DFT results

According to r2SCAN meta-GGA, ordered Hf<sub>0.5</sub>Ti<sub>0.5</sub>V<sub>3</sub> in P2<sub>1</sub>/m, #11 (superlattice with a 2 + 2 repeat) has an avg. distance from Ti to its 13 NNs of 2.961 angstrom and an avg. distance from Hf to its 13 NNs of 2.987 angstrom.